Calculated properties

| compound | space group | system | functional | electron work function [eV] |
|---|---|---|---|---|
| (110) MgNbZn2 surface | P4/mmm, no. 123 | 4.1 Å film | mBEEF | 3.70 |